Simulation summary

optB86b-vdW predicts that AlCuCoHf [Pmm2, orthorhombic] (on the lattice of TiCoCuAl) has a calculated energy band gap of 0.00 eV. RPBE predicts that PbGa4Si [R3m, rhombohedral] (+2% uniaxial strain along [0001]) has an electronic density of states near the Fermi level (within about 0.2 eV) of 0.426 states/eV per atom. SevenNet-0 (machine-learned potential) predicts that GaEu3O [Pm-3m, cubic] has a bulk elastic modulus of 60 GPa. LDA+U gives BaMnO3 (barium manganite) [P63mc, hexagonal] (remark: not the ground state) a maximum spin magnetic moment on a single atom of 2.952 Bohr magnetons. Experimentally, BaMnO3 (hexagonal, P63/mmc) has an ordered moment of 3 μB (for Mn, 1.8 K). LDA gives Al2Ag2Sr [I4/mmm, tetragonal] an atomic volume of 21.0 Å³/atom. PBE predicts that K5PS4Cl2 [Amm2, orthorhombic] has a bulk elastic modulus of 13 GPa. PBEsol predicts that ordered Al0.5In0.5GaS3 [R3, rhombohedral] (+1.2% biaxial strain in the (0001) plane) has a lattice strain Δd/d_0 of the (0001) planes of -0.909 %. EAM (force field) gives PdNi5 [P-3m1, trigonal] a Hill shear modulus of 62.06 GPa, a Hill Young's modulus E_H of 163.5 GPa, an elastic stiffness c11 of 269.7 GPa, an elastic stiffness c12 of 133.7 GPa, an elastic stiffness c13 of 81.63 GPa and an elastic stiffness c33 of 227.6 GPa.